Within binary-encounter-Bethe (BEB) theory on G0W0 levels//ωB97X-D3(BJ), gaseous W(CO)5(NCMe) (name: (acetonitrile)pentacarbonyltungsten) (remark: not checked against measurements) is found to have a maximum total electron-impact ionization cross section of 29.0 Å² and an electron energy at the ionization cross section maximum of 81 eV.
Within binary-encounter-Bethe (BEB) theory on G0W0 levels//ωB97X-D3(BJ), gaseous GeH(NH2)2 (name: diamidohydridogermanium) (remark: this method missed its lab check) is found to have a maximum total electron-impact ionization cross section of 9.94 Å².
gaseous W(CO)4(NCMe) (name: (acetonitrile)tetracarbonyltungsten) was studied in binary-encounter-Bethe (BEB) theory on G0W0 levels//ωB97X-D3(BJ) (remark: not checked against measurements), where its maximum total electron-impact ionization cross section equals 24.6 Å² and its electron energy at the ionization cross section maximum equals 82 eV.
Within binary-encounter-Bethe (BEB) theory on G0W0 levels//ωB97X-D3(BJ), gaseous Mo(cod)(CO)4 (name: tetracarbonyl(1,5-cyclooctadiene)molybdenum) (remark: not checked against measurements) is found to have a maximum total electron-impact ionization cross section of 39.9 Å² and an electron energy at the ionization cross section maximum of 77 eV.